Calculated properties

At the PBEsol+D3 level, the (110) surface of Al2GeTe [I-42d] (6.3 Å film) (remark: doubtful: it includes the strain energy of another functional's geometry) shows a surface energy per unit area of 0.8 J m⁻².
At the r²SCAN level, a (0001)-oriented Zn₆Au₈Pd surface [#148] (10.6 Å thick film) shows a surface energy per unit area of 0.8 J m⁻².
According to MACE-MPA-0 (machine-learned potential), a (010)-oriented disodium cyanamide surface [#12] (9.9 Å thick film) has a surface energy per unit area of 0.4 J m⁻².
According to HSE06, a (100)-oriented C54 Al₂Ru surface (10.6 Å thick film) (remark: doubtful: it includes the strain energy of another functional's geometry) has a surface energy per unit area of 2.7 J m⁻².